The (001) surface of MgO (Fm-3m) (6.4 Å film) was studied in SCAN, where its ionization potential (IP) equals 5.47 eV. When MgO (Fm-3m) is measured, the ionisation energy is 6.7 eV (MIES).